Na2H2SbCl [Pm] | GW (G0W0@PBE) | calculated E_gap: 1.59 eV